{"formula": "a 4-layer stack of GaS in AbbA BccB CaaC AbbA stacking", "case": "sites lettered from the bottom, anions in capitals", "xc": "DFT (LDA)", "remark": "not checked against measurements", "fixed lattice constant (a = a_monolayer) [Å]": 3.532, "electrostatic potential difference (vacuum above minus vacuum below) [mV]": -69.4, "out-of-plane polarization P_2D (positive upward) [pC/m]": -0.614}